* orthorhombic iron(II) molybdate (FeMoO4) [#63]: PET-OMat-S (machine-learned potential) volume 14 Å³ per atom
* SrCa2N2 [P-3m1]: LAK volume 19 Å³ per atom